Calculated properties

Task: estimate the r²SCAN+rVV10 result for Cs3Sc8Zr4O8N8 (Cm).
Answer: shear modulus 46 GPa and E 123 GPa

Task: estimate the r²SCANh result for tetragonal BaRu2Ge2 (I4/mmm).
Answer: magnetization M 0.00 Bohr magnetons per atom

Q: What does DFT (r2SCAN) give for trigonal Sc5Zr11HgB30Bi (P3m1)?
A: The magnetization M is 0.00 Bohr magnetons per atom.

Task: estimate the r²SCAN+rVV10 result for triclinic Mo2O5(TeO3) (P-1).
Answer: shear modulus 33 GPa and E 83 GPa

Task: estimate the DFT (r2SCAN) result for hexagonal Y3Pd15Bi2 (P63/mmc) (no spin).
Answer: V/N 17.2 Å3/atom

Q: What does DFT (r2SCAN) give for orthorhombic Ba2SiO4 (Pnma)?
A: The r2SCAN high-frequency relative permittivity is 3.34.

Task: estimate the r²SCAN+rVV10 result for Bi8W7Se8S18 (P3) (no spin).
Answer: formation enthalpy -0.67 eV per atom

Q: What does DFT (r2SCAN) give for monoclinic Zn4GaAlAs2Se4 (C2)?
A: The magnetization M is 0.00 Bohr magnetons per atom.